Calculated properties

## isolated neutral Na–Ti atom pair, lowest-energy electronic solution found, vs. two non-interacting atoms
scalar-relativistic LDA results
remark: not checked against measurements
pair potential V(r) at r = 1.5 Å: 6.472 eV
pair potential V(r) at r = 1.6 Å: 4.185 eV
pair potential V(r) at r = 1.8 Å: 1.694 eV
pair potential V(r) at r = 2 Å: 0.446 eV
pair potential V(r) at r = 2.2 Å: -0.286 eV
pair potential V(r) at r = 2.4 Å: -0.714 eV

## isolated neutral H–Cs atom pair, lowest-energy electronic solution found, vs. two non-interacting atoms
scalar-relativistic Hartree-Fock results
remark: not checked against measurements
pair potential V(r) at r = 0.25 Å: 738.7 eV
pair potential V(r) at r = 0.3 Å: 499.5 eV
pair potential V(r) at r = 0.35 Å: 350.7 eV
pair potential V(r) at r = 0.4 Å: 255.6 eV
pair potential V(r) at r = 0.45 Å: 192.5 eV
pair potential V(r) at r = 0.5 Å: 148.9 eV

## an isolated pair of neutral Si atoms, lowest electronic state found, relative to the separate atoms
scalar-relativistic Hartree-Fock results
remark: not checked against measurements
pair potential V(r) at r = 1.5 Å: 7.102 eV
pair potential V(r) at r = 1.6 Å: 4.122 eV
pair potential V(r) at r = 1.8 Å: 0.354 eV
pair potential V(r) at r = 2 Å: -1.306 eV

## isolated neutral Al–As atom pair, lowest-energy electronic solution found, vs. two non-interacting atoms
scalar-relativistic LDA results
remark: not checked against measurements
pair potential V(r) at r = 0.5 Å: 856.0 eV
pair potential V(r) at r = 0.6 Å: 495.0 eV
pair potential V(r) at r = 0.7 Å: 284.4 eV
pair potential V(r) at r = 0.8 Å: 167.9 eV
pair potential V(r) at r = 0.9 Å: 103.6 eV
pair potential V(r) at r = 1 Å: 66.45 eV

## isolated neutral Fe–Nb atom pair, lowest-energy electronic solution found, vs. two non-interacting atoms
scalar-relativistic Hartree-Fock results
remark: not checked against measurements
pair potential V(r) at r = 1.2 Å: 39.72 eV
pair potential V(r) at r = 1.3 Å: 25.97 eV
pair potential V(r) at r = 1.4 Å: 17.53 eV
pair potential V(r) at r = 1.5 Å: 12.36 eV
pair potential V(r) at r = 1.6 Å: 9.006 eV
pair potential V(r) at r = 1.8 Å: 4.782 eV

## isolated neutral I–Ir atom pair, lowest-energy electronic solution found, vs. two non-interacting atoms
scalar-relativistic CCSD(T) results
remark: not checked against measurements; lacks spin-orbit coupling, which matters here
pair potential V(r) at r = 2 Å: 0.353 eV
pair potential V(r) at r = 2.2 Å: -1.891 eV

## isolated neutral Co–Xe atom pair, lowest-energy electronic solution found, vs. two non-interacting atoms
scalar-relativistic ωB97M-V results
remark: not checked against measurements
pair potential V(r) at r = 0.3 Å: 8951.2 eV
pair potential V(r) at r = 0.35 Å: 6028.8 eV
pair potential V(r) at r = 0.4 Å: 4229.5 eV
pair potential V(r) at r = 0.45 Å: 3020.5 eV
pair potential V(r) at r = 0.5 Å: 2154.3 eV
pair potential V(r) at r = 0.6 Å: 1163.4 eV

## isolated neutral Li–Re atom pair, lowest-energy electronic solution found, vs. two non-interacting atoms
scalar-relativistic PBE0 results
remark: not checked against measurements; lacks spin-orbit coupling, which matters here
pair potential V(r) at r = 2.2 Å: -0.388 eV

## isolated neutral B–Ar atom pair, lowest-energy electronic solution found, vs. two non-interacting atoms
scalar-relativistic PBE0 results
remark: not checked against measurements
pair potential V(r) at r = 0.3 Å: 964.7 eV
pair potential V(r) at r = 0.35 Å: 671.6 eV
pair potential V(r) at r = 0.4 Å: 482.4 eV
pair potential V(r) at r = 0.45 Å: 357.8 eV
pair potential V(r) at r = 0.5 Å: 274.0 eV
pair potential V(r) at r = 0.6 Å: 172.9 eV

## isolated neutral Ar–Ca atom pair, lowest-energy electronic solution found, vs. two non-interacting atoms
scalar-relativistic r2SCAN results
remark: not checked against measurements
pair potential V(r) at r = 0.2 Å: 7097.1 eV
pair potential V(r) at r = 0.25 Å: 4564.2 eV
pair potential V(r) at r = 0.3 Å: 3071.8 eV
pair potential V(r) at r = 0.35 Å: 2108.0 eV
pair potential V(r) at r = 0.4 Å: 1499.3 eV
pair potential V(r) at r = 0.45 Å: 1103.6 eV

## an isolated pair of neutral Rh and Os atoms, lowest electronic state found, relative to the separate atoms
scalar-relativistic r2SCAN results
remark: not checked against measurements
pair potential V(r) at r = 0.4 Å: 7715.2 eV
pair potential V(r) at r = 0.45 Å: 5341.8 eV
pair potential V(r) at r = 0.5 Å: 3779.8 eV
pair potential V(r) at r = 0.6 Å: 2041.8 eV
pair potential V(r) at r = 0.7 Å: 1168.8 eV
pair potential V(r) at r = 0.8 Å: 678.9 eV

## isolated neutral Be–Xe atom pair, lowest-energy electronic solution found, vs. two non-interacting atoms
scalar-relativistic CCSD(T) results
remark: not checked against measurements
pair potential V(r) at r = 1 Å: 60.44 eV
pair potential V(r) at r = 1.1 Å: 42.85 eV
pair potential V(r) at r = 1.2 Å: 30.37 eV
pair potential V(r) at r = 1.3 Å: 21.50 eV
pair potential V(r) at r = 1.4 Å: 15.25 eV
pair potential V(r) at r = 1.5 Å: 10.90 eV

## an isolated pair of neutral Ca and Kr atoms, lowest electronic state found, relative to the separate atoms
scalar-relativistic r2SCAN results
remark: not checked against measurements
pair potential V(r) at r = 0.25 Å: 7860.7 eV
pair potential V(r) at r = 0.3 Å: 5137.7 eV
pair potential V(r) at r = 0.35 Å: 3563.2 eV
pair potential V(r) at r = 0.4 Å: 2550.6 eV
pair potential V(r) at r = 0.45 Å: 1801.2 eV
pair potential V(r) at r = 0.5 Å: 1305.3 eV

## an isolated pair of neutral F and Cd atoms, lowest electronic state found, relative to the separate atoms
scalar-relativistic ωB97M-V results
remark: not checked against measurements
pair potential V(r) at r = 0.5 Å: 865.9 eV
pair potential V(r) at r = 0.6 Å: 479.9 eV
pair potential V(r) at r = 0.7 Å: 280.1 eV
pair potential V(r) at r = 0.8 Å: 170.3 eV
pair potential V(r) at r = 0.9 Å: 106.2 eV
pair potential V(r) at r = 1 Å: 67.16 eV

## an isolated pair of neutral B and K atoms, lowest electronic state found, relative to the separate atoms
scalar-relativistic MP2 results
remark: not checked against measurements
pair potential V(r) at r = 0.07 Å: 12162.5 eV
pair potential V(r) at r = 0.1 Å: 7206.0 eV
pair potential V(r) at r = 0.125 Å: 5079.8 eV
pair potential V(r) at r = 0.15 Å: 3773.1 eV
pair potential V(r) at r = 0.2 Å: 2290.5 eV
pair potential V(r) at r = 0.25 Å: 1482.0 eV

## isolated neutral Cr–Pd atom pair, lowest-energy electronic solution found, vs. two non-interacting atoms
scalar-relativistic r2SCAN results
remark: not checked against measurements
pair potential V(r) at r = 2 Å: -1.112 eV
pair potential V(r) at r = 2.2 Å: -1.549 eV